DFT results

Compound, Space group, System, Method, Remark, Mean in-plane stress (negative in compression) [GPa]
RuCuAl, F-43m, -3% biaxial strain in the (111) plane, RPBE, doubtful, -2.952
MgSr2BaGe2O8, "P-3m1, No. 164", -4.5% biaxial (0001) strain at constant perpendicular cell length, DFT (PBE), -, -11.60
copper chromium disulfide, "R3m, No. 160", +1% (0001) biaxial strain, DFT (PBEsol), doubtful, 1.619
SrPbHf2O6, Pmm2, +3% biaxial strain in the (001) plane, DFT (PBE), -, 8.142